DFT results

The Si_{As}–O_{As} pair in zincblende gallium arsenide (space group F-43m) (charge -1, spin 1/2, about C1 symmetry, nucleus: As with 4 Ga at 2.44 to 2.46 Å, 2.46 Å from the atom with the most spin) was studied in r²SCAN on HSE06 geometries (remark: this charge is never the stable one; the isotropic part lacks core polarization; in a test radical the isotropic part was over 25% off the all-electron value), where its isotropic ⁷⁵As hyperfine coupling a equals 98.7 MHz and its axial ⁷⁵As hyperfine coupling b (A∥ = a + 2b) equals 15.7 MHz.